Task: estimate the HSE06 result for Cr₂ZrS₄(001) (C2/m, monoclinic) (16.2 Å slab).
Answer: net magnetic moment 0.98 μB/atom

Task: estimate the PBEsol result for TiCoGe₂ (P4/nmm, tetragonal).
Answer: density of states within about 0.4 eV of the Fermi level 0.620 states/eV per atom